Simulation summary

MgO (magnesium oxide), complex formed by substitutional lithium on the magnesium site and hydrogen in an interstitial position, charge -1, spin 1/2, about C3v symmetry, nucleus: Mg with 1 H at 1.97 Å and 6 O at 2.10 to 2.14 Å, 1.97 Å from the atom with the most spin, mean of 3 alike; DD-PBE0 on HSE06 geometries (remark: this charge is never the stable one; the isotropic part lacks core polarization); ²⁵Mg isotropic hyperfine coupling constant: 3.11 MHz; anisotropic ²⁵Mg hyperfine coupling constant b (A∥ = a + 2b): -0.59 MHz